Compound  Space group  System  Method  Seebeck coefficient S at T = 900 K and doping concentration 1e+18 cm⁻³ [μV K⁻¹]  Seebeck coefficient S at T = 900 K and doping concentration 1e+19 cm⁻³ [μV K⁻¹]  Seebeck coefficient S at T = 900 K and doping concentration 1e+20 cm⁻³ [μV K⁻¹]  Seebeck coefficient S at T = 900 K and doping concentration 1e+21 cm⁻³ [μV K⁻¹]
Ba<sub>2</sub>C<sub>6</sub>CaN<sub>6</sub>O<sub>6</sub>  R-3  electron transport  HSE06 + SOC  -824  -626  -428  -229